DFT results

crystal	space group	case	method	remark	result
NbOBr2	C2	atomically thin sheet, N = 2 layers	MACE-MPA-0+D3(BJ) (machine-learned potential)	-	cleavage energy 0.3 J/m²
Fe3Ge	Fm-3m	Si substituting for Ge, 1 in 8	LDA	doubtful	total spin magnetic moment of the cell 41.28 Bohr magnetons